Simulation summary

## cesium sodium iron sulfide (Cs2NaFe2S4) (C2, monoclinic)
r2SCAN results
maximum atomic magnetic moment μ_max: 3.39 Bohr magnetons
magnetization: 0.00 T
lowest energy among non-FM spin configurations, referenced to FM: -208 meV per magnetic atom

## CrH2IO6 (P1)
r2SCAN results
elastic shear modulus: 84.9 GPa
elastic modulus: 194 GPa

## chromium vanadium oxide (CrVO3) (R3c, rhombohedral)
PBE results
ΔEf: -2.0 eV/atom

## rubidium copper indium bromide (Rb2CuInBr6) (Fm-3m, cubic)
r²SCAN+rVV10 results
magnetic moment per atom: 0.0 μ_B/atom

## Eu2SeF2 (P-3m1, trigonal)
r2SCAN results
ΔEf: -3.4 eV/atom

## cesium gold fluoride (CsAu2F7) (C2/c, monoclinic)
r2SCAN results
atomic volume: 18 Å³ per atom

## Rb2AgHgF6 (I4/m)
r2SCAN results
magnetic moment per atom: 0.0 μ_B/atom

## RbKFe2S4 (P-4m2)
r2SCAN results
ΔEf: -1.0 eV/atom

## ScZrTi2N5 (Cm)
r2SCAN results
atomic volume: 12 Å³ per atom

## CdCr2Se3S (Imm2, orthorhombic)
r2SCAN results
magnetic moment per atom: 0.9 μ_B/atom

## Cs2Li2Pb5 (Amm2)
r2SCAN results
magnetic moment per atom: 0.0 μ_B/atom

## lithium manganese oxide (LiMn4O5) (P2, monoclinic)
r²SCAN+U results
maximum atomic magnetic moment μ_max: 3.95 Bohr magnetons
magnetization: 0.00 T
lowest energy among non-FM spin configurations, referenced to FM: -71.1 meV per magnetic atom

## BaBiTeS2 (Pm, monoclinic)
r²SCAN+rVV10 results
magnetic moment per atom: 0.0 μ_B/atom

## TmLuPtAu (F-43m)
PBE results
ρ: 14.38 g/cm³
energy above the convex hull of competing phases: 39 meV per atom
total DOS at the Fermi energy: 0.63 per eV per atom

## silver palladium selenide (Ag2Pd3Se4) (P2_1/c, monoclinic)
r²SCAN+rVV10 results
magnetic moment per atom: 0.0 μ_B/atom

## CsVMo2O8 (P-3m1)
PBE results
ΔEf: -2.2 eV/atom

## titanium silicide (TiSi) (Cmmm, orthorhombic)
r2SCAN results
magnetic moment per atom: 0.0 μ_B/atom

## zircon-type LuVO4 (I4_1/amd, tetragonal)
PBE results
ρ: 6.12 g/cm³
energy above the convex hull of competing phases: -174 meV per atom
cohesive energy (E_coh): 6.66 eV/atom
observed: density 6.23 g/cm³ (zircon type)

## sodium barium lanthanum oxide (NaBaLa3O6) (R-3c, rhombohedral)
r²SCANh results
ΔEf: -3.1 eV/atom

## cesium barium germanide (Cs2BaGe4) (P3m1, trigonal)
r2SCAN results
ΔEf: -0.3 eV/atom

## sodium indium sulfide (Na5InS4) (P2_1/m, monoclinic)
r2SCAN results
magnetic moment per atom: 0.0 μ_B/atom

## K2Cd(N3)4 (C2, monoclinic)
r2SCAN results
atomic volume: 19 Å³ per atom

## intermetallic VNi6Ga (P4/mmm, tetragonal)
r2SCAN results
magnetic moment per atom: 0.0 μ_B/atom

## calcium uranium oxide (CaU2O6) (C2/c, monoclinic)
r2SCAN results
ρ: 8.71 g/cm³
cohesive energy (E_coh): 6.91 eV/atom

## PtSnF8 (C2)
r²SCAN+rVV10 results
ΔEf: -2.0 eV/atom

## palladium chloride (PdCl2) (Immm, orthorhombic)
r²SCAN+rVV10 results
ΔEf: -0.7 eV/atom
observed: PdCl2 (phase not stated): formation enthalpy -171.5 kJ/mol (298 K)

## Ba3Mg2(CO3)4(C2O4) (C2)
PBE0 results
ΔEf: -2.1 eV/atom

## Li2AuAs (F-43m)
r2SCAN results
elastic shear modulus: 26 GPa
elastic modulus: 68 GPa

## intermetallic Rb4KAu5 (I4/m, tetragonal)
PBE results
atomic volume: 44 Å³ per atom

## YbNiO3 perovskite (P2_1/c, monoclinic)
r²SCAN+U results
ΔEf: -2.3 eV/atom

## NaMnRuBr6 (P312)
r²SCAN+U+rVV10 results
atomic volume: 27 Å³ per atom

## sodium ruthenium fluoride (NaRuF4) (Fdd2, orthorhombic)
r2SCAN results
maximum spin polarization of the current over all directions: 0.0 %
maximum altermagnetic splitting ΔE_max: 0.00 eV
avg. altermagnetic splitting ΔE_avg: 0.000 eV
E(lowest non-altermagnetic order) − E(lowest altermagnetic order): -80.8 meV per magnetic atom